Computed values

rev-vdW-DF2 run on adsorbate-free monoclinic WO3(001) surface, ordered monolayer of the sulfonic acid C8H18O3S (R-SO3H → RSO3* + H*, R = octyl, H* on a surface anion) (remark: not checked against measurements; a small difference, which magnifies errors; at one density or more, protons moved, so the layer isn't quite the equation's product) finished: reaction energy per additional molecule as coverage goes from 1.84 to 3.69 nm⁻² (negative if favourable) = -1.9 eV
RPBE//r²SCAN+rVV10 run on clean molybdenum (110) surface, inhibitor layer of benzotriazole (bound by benzotriazole → C6H5N3*), slab cell with a surface area of 1.54 nm² (remark: r2SCAN+rVV10 missed its lab check on layers' densities and losses; sensitive to the site) finished: coverage-dependent reaction energy per added molecule (0 to 0.7 molecules per nm²) = -3.33 eV, coverage-dependent reaction energy per added molecule (0.7 to 1.3 molecules per nm²) = -2.99 eV, coverage-dependent reaction energy per added molecule (1.3 to 2 molecules per nm²) = -2.72 eV, coverage-dependent reaction energy per added molecule (2 to 2.6 molecules per nm²) = -0.28 eV
rev-vdW-DF2 run on bare Cu(100) substrate, ordered monolayer of the carboxylic acid C5H10O2 (R-COOH → RCOO* + ½ H2, R = butyl) (remark: not checked against measurements; a small difference, which magnifies errors) finished: reaction energy per additional molecule as coverage goes from 3.94 to 4.51 nm⁻² (negative if favourable) = -1.3 eV, reaction energy per additional molecule as coverage goes from 4.51 to 5.26 nm⁻² (negative if favourable) = -1.3 eV
rev-vdW-DF2//r²SCAN+rVV10 run on clean platinum (111) surface, inhibitor layer of ethanol (bound by EtOH → C2H5O* + ½ H2), slab cell with a surface area of 1.67 nm² (remark: r2SCAN+rVV10 missed its lab check on layers' densities and losses) finished: coverage-dependent reaction energy per added molecule (0 to 0.6 molecules per nm²) = -0.52 eV, coverage-dependent reaction energy per added molecule (0.6 to 1.2 molecules per nm²) = -0.62 eV, coverage-dependent reaction energy per added molecule (1.2 to 1.8 molecules per nm²) = -0.67 eV, coverage-dependent reaction energy per added molecule (1.8 to 2.4 molecules per nm²) = -0.38 eV, coverage-dependent reaction energy per added molecule (2.4 to 3 molecules per nm²) = -0.48 eV, coverage-dependent reaction energy per added molecule (3 to 3.6 molecules per nm²) = -0.53 eV
HSE06-D3(BJ)//r²SCAN+rVV10 run on amorphous Si3N4 with 4.3 NH2 and 4.3 NH per nm², inhibitor layer of ethanethiol (bound by EtSH + NH2* → C2H5S* + NH3), 1.16 nm² cell (remark: r2SCAN+rVV10 missed its lab check on layers' densities and losses; one patch of a glass that a learned potential made; the slab has a lower form; this layer may not form) finished: coverage-dependent reaction energy per added molecule (0 to 0.9 molecules per nm²) = -0.48 eV, coverage-dependent reaction energy per added molecule (0.9 to 1.7 molecules per nm²) = -0.32 eV, coverage-dependent reaction energy per added molecule (1.7 to 2.6 molecules per nm²) = -0.30 eV, coverage-dependent reaction energy per added molecule (2.6 to 3.4 molecules per nm²) = -0.24 eV, coverage-dependent reaction energy per added molecule (3.4 to 4.3 molecules per nm²) = 0.40 eV
r²SCAN+rVV10 run on clean (001) surface of C54-type TiSi2, inhibitor layer of butylphosphonic acid (bound by BuPO3H2 → PC4H10O3* + H*), slab cell with a surface area of 1.57 nm² (remark: this method missed its lab check on layers' densities and losses; sensitive to the site; the slab has a lower form) finished: coverage-dependent reaction energy per added molecule (3.8 to 4.5 molecules per nm²) = -1.37 eV
r²SCAN+rVV10 run on clean ruthenium (0001) surface, inhibitor layer of phenol (bound by phenol → C6H5O* + ½ H2), slab cell with a surface area of 1.57 nm² (remark: this method missed its lab check on layers' densities and losses) finished: coverage-dependent reaction energy per added molecule (0 to 0.6 molecules per nm²) = -3.11 eV, coverage-dependent reaction energy per added molecule (0.6 to 1.3 molecules per nm²) = -3.12 eV, coverage-dependent reaction energy per added molecule (1.3 to 1.9 molecules per nm²) = -3.10 eV, coverage-dependent reaction energy per added molecule (1.9 to 2.5 molecules per nm²) = -2.05 eV, coverage-dependent reaction energy per added molecule (2.5 to 3.2 molecules per nm²) = 0.26 eV
r²SCAN+rVV10 run on amorphous Al2O3 with 7.2 OH per nm², inhibitor layer of 1-hexyne (bound by BuCCH + H* → C6H11*), 1.11 nm² cell (remark: this method missed its lab check on layers' densities and losses; one patch of a glass that a learned potential made; sensitive to the site; the slab has a lower form; this layer may not form) finished: coverage-dependent reaction energy per added molecule (0 to 0.9 molecules per nm²) = -2.13 eV, coverage-dependent reaction energy per added molecule (0.9 to 1.8 molecules per nm²) = -2.06 eV, coverage-dependent reaction energy per added molecule (1.8 to 2.7 molecules per nm²) = -1.82 eV, coverage-dependent reaction energy per added molecule (2.7 to 3.6 molecules per nm²) = -1.77 eV, coverage-dependent reaction energy per added molecule (3.6 to 4.5 molecules per nm²) = -1.34 eV
optB88-vdW//r²SCAN+rVV10 run on clean tungsten (110) surface, inhibitor layer of pyrrole (bound by pyrrole → C4H4N* + ½ H2), slab cell with a surface area of 1.48 nm² (remark: r2SCAN+rVV10 missed its lab check on layers' densities and losses) finished: coverage-dependent reaction energy per added molecule (0 to 0.7 molecules per nm²) = -1.70 eV, coverage-dependent reaction energy per added molecule (0.7 to 1.3 molecules per nm²) = -1.68 eV, coverage-dependent reaction energy per added molecule (1.3 to 2 molecules per nm²) = -1.52 eV, coverage-dependent reaction energy per added molecule (2 to 2.7 molecules per nm²) = -1.41 eV, coverage-dependent reaction energy per added molecule (2.7 to 3.4 molecules per nm²) = -0.47 eV, coverage-dependent reaction energy per added molecule (3.4 to 4 molecules per nm²) = -0.58 eV
rev-vdW-DF2 run on pristine Cu2O(111), ordered monolayer of the alcohol C12H26O (R-OH → RO* + H*, R = dodecyl, H* on a surface anion) (remark: not checked against measurements; a non-stoichiometric surface may be more stable; a small difference, which magnifies errors; at one density or more, not every molecule is bonded to the surface; at one density or more, protons moved, so the layer isn't quite the equation's product; at one density or more, includes a rearrangement of the surface) finished: reaction energy per additional molecule as coverage goes from 3.23 to 4.84 nm⁻² (negative if favourable) = -1.7 eV
rev-vdW-DF2 run on bare monoclinic HfO2(001), ordered monolayer of the phosphonic acid C12H11O3P (R-PO(OH)2 → RPO3H* + H*, R = biphenyl-4-yl, H* on a surface anion) (remark: not checked against measurements; a small difference, which magnifies errors; at one density or more, includes a rearrangement of the surface; at one density or more, protons moved, so the layer isn't quite the equation's product) finished: reaction energy per additional molecule as coverage goes from 2.53 to 3.79 nm⁻² (negative if favourable) = -3.6 eV
r²SCAN+rVV10 run on non-crystalline TiO2 with 4.1 surface OH groups per square nanometer, inhibitor layer of acetylacetone (enol) (bound by Hacac + OH* → C5H7O2* + H2O), slab cell with a surface area of 1.46 nm² (remark: this method missed its lab check on layers' densities and losses; one patch of a glass that a learned potential made; sensitive to the site) finished: coverage-dependent reaction energy per added molecule (0 to 0.7 molecules per nm²) = -1.05 eV, coverage-dependent reaction energy per added molecule (0.7 to 1.4 molecules per nm²) = -0.66 eV, coverage-dependent reaction energy per added molecule (1.4 to 2 molecules per nm²) = -0.08 eV, coverage-dependent reaction energy per added molecule (2 to 2.7 molecules per nm²) = 0.13 eV
BEEF-vdW on rev-vdW-DF2 geometries run on bare Ag(111), ordered monolayer of the carboxylic acid C19H38O2 (R-COOH → RCOO* + ½ H2, R = octadecyl) (remark: not checked against measurements; a small difference, which magnifies errors) finished: reaction energy per additional molecule as coverage goes from 3.97 to 4.63 nm⁻² (negative if favourable) = -2.4 eV, reaction energy per additional molecule as coverage goes from 4.63 to 5.56 nm⁻² (negative if favourable) = 0.4 eV
rev-vdW-DF2 run on bare Ta(110), ordered monolayer of the thiol C10H5F17S (R-SH → RS* + ½ H2, R = 1H,1H,2H,2H-perfluorodecyl) (remark: not checked against measurements; a small difference, which magnifies errors) finished: reaction energy per additional molecule as coverage goes from 2.61 to 3.26 nm⁻² (negative if favourable) = -4.0 eV, reaction energy per additional molecule as coverage goes from 3.26 to 3.72 nm⁻² (negative if favourable) = -2.8 eV
rev-vdW-DF2 run on pristine TiN(100), ordered monolayer of the thiol C12H10S (R-SH → RS* + ½ H2, R = biphenyl-4-yl) (remark: not checked against measurements; a small difference, which magnifies errors) finished: reaction energy per additional molecule as coverage goes from 3.20 to 3.74 nm⁻² (negative if favourable) = -0.9 eV, reaction energy per additional molecule as coverage goes from 3.74 to 4.48 nm⁻² (negative if favourable) = -0.7 eV
ωB97M-V//r²SCAN+rVV10 run on H-passivated Ge(100)-2×1 with each dimer atom bonded to one H, inhibitor layer of (dimethylamino)trimethylsilane (bound by SiMe3(NMe2) + H* → SiC3H9* + C2H7N), slab cell with a surface area of 1.28 nm² (remark: r2SCAN+rVV10 missed its lab check on layers' densities and losses; the full layer is unfavourable at 200 °C and 100 Pa; this layer may not form) finished: coverage-dependent reaction energy per added molecule (2.3 to 3.1 molecules per nm²) = 0.33 eV, coverage-dependent reaction energy per added molecule (3.1 to 3.9 molecules per nm²) = 2.46 eV
rev-vdW-DF2//r²SCAN+rVV10 run on amorphous SiO2 with 4.1 OH per nm², inhibitor layer of benzaldehyde (bound by benzaldehyde + H* → C7H7O*), 1.45 nm² cell (remark: r2SCAN+rVV10 missed its lab check on layers' densities and losses; one patch of a glass that a learned potential made; the slab has a lower form; this layer may not form) finished: coverage-dependent reaction energy per added molecule (0 to 0.7 molecules per nm²) = -0.82 eV, coverage-dependent reaction energy per added molecule (0.7 to 1.4 molecules per nm²) = -0.38 eV, coverage-dependent reaction energy per added molecule (1.4 to 2.1 molecules per nm²) = -0.38 eV, coverage-dependent reaction energy per added molecule (2.1 to 2.8 molecules per nm²) = -0.46 eV, coverage-dependent reaction energy per added molecule (2.8 to 3.4 molecules per nm²) = -0.42 eV, coverage-dependent reaction energy per added molecule (3.4 to 4.1 molecules per nm²) = 0.72 eV